Calculated properties

Crystal, Symmetry, Functional, Result
Ni5Si, Amm2, r2SCAN meta-GGA, ρλ along the worst axis 14.2 ×10⁻¹⁶ Ω m²; charge-current spin polarization Pj 27 %
LaHf2Ir2, I4/mmm, r2SCAN meta-GGA, occupation n_5d per La atom 2.1; DOS-weighted average of E − EF over occupied La 5d states -2.25 eV; occupation n_4f per La atom 0.2; DOS-weighted average of E − EF over occupied La 4f states -1.96 eV; occupation n_5d per Hf atom 3.0; DOS-weighted average of E − EF over occupied Hf 5d states -2.46 eV